Calculated properties

formula, space group, system, method, remark, result, experimental value
Nb3NiSi2, Pmc21, -, DFT (r2SCAN), -, volume per atom 15.0 Å³/atom, -
cubic Ta7Bi, No. 200, -, DFT (r2SCAN), -, mass density 16.28 g/cm3; cohesion energy 7.19 eV/atom; N(EF) 0.451 per eV per atom, -
triclinic CuTiO3 (copper titanate), No. 1, -, r2SCAN+U, -, bulk modulus 198 GPa, -
rhombohedral Sc2Co4H, No. 160, -, DFT (r2SCAN), -, magnetization M 0.55 μB/atom, -
monoclinic YCoSi2, No. 11, (100)-oriented surface, DFT (r2SCAN), -, vacuum work function 3.06 eV, -
SrIrGa, P4/nmm, -, DFT (r2SCAN), -, mass density 8.12 g/cm3; signed distance to the hull of all other phases (positive above) -8 meV per atom; cohesion energy 4.53 eV/atom; N(EF) 0.12 per eV per atom, -
orthorhombic Cu3Si (tricopper silicide), No. 51, no spin, DFT (r2SCAN), -, mass density 7.75 g/cm3; cohesion energy 4.08 eV/atom; N(EF) 0.222 per eV per atom, -
InAlN2, Pna21, (210) surface, DFT (r2SCAN), -, surface energy σ 1.90 J m⁻², -
triclinic CuIn3Te5, No. 1, -, r2SCAN+rVV10, -, mass density 5.84 g/cm3; signed distance to the hull of all other phases (positive above) 5 meV per atom; cohesion energy 3.11 eV/atom, "CuIn3Te5 (sphalerite, F-43m): density = 5.94 g/cm³ (experimental, not X-ray)"
NbMnC2, R-3m, "double counting: fixed, bands: pbesol, kelvin: 600", PBEsol+DMFT at 600 K with a fixed double counting, -, magnetic-ion contribution to the states at the poorer edge of the DMFT gap (0 if there is no gap or a wide band sets it) 0.00 %, -
tetragonal BaAl2S4 (barium thioaluminate), No. 97, -, hybrid DFT (HSE06), -, calculated bandgap 4.90 eV, "BaAl2S4 (cubic, Pa-3): band gap = 4.1 eV"
NaTlBr4, P212121, (001) surface, r2SCAN+rVV10, perhaps lowered by a distortion, surface energy σ 0.20 J m⁻², -
cubic Pd3AgH4, No. 225, -, DFT (r2SCAN), -, bulk modulus 132 GPa, -
SiOI2, Pna21, -, DFT (r2SCAN), -, volume per atom 36.8 Å³/atom, -
PbTiO4, P4/nbm, -, r2SCAN+rVV10, -, calculated bandgap 1.61 eV, -
monoclinic Cu2Ta2Se5, No. 4, -, r2SCAN+rVV10, -, volume per atom 21.8 Å³/atom, -